{"formula": "Zn2SnSiAs2P2", "sg": "P1", "xc": "DD-r2SCANH", "computed bandgap [eV]": 1.83}
{"formula": "V2CGe", "sg": "P63/mmc", "case": "at 9 GPa", "xc": "r2SCAN", "near-Fermi-level density of states (DOS, window half-width ≈ 0.2 eV) [states/eV per atom]": 0.570}
{"formula": "LaRhAsF", "sg": "P4/nmm", "xc": "r2SCAN", "near-Fermi-level density of states (DOS, window half-width ≈ 0.2 eV) [states/eV per atom]": 0.432}
{"formula": "PtCl3I", "sg": "C2/m", "xc": "rev-vdW-DF2", "formation energy from the elements [eV/atom]": -0.57}